Tc4YSi2 (space group Cmmm) was studied in LDA, where its spin-fluctuation repulsion parameter μₛ equals 0.16.
SbSi3Te6 (space group P-31m) was studied in HSE06+D3, where its magnetic moment equals 0.0 Bohr magnetons per atom.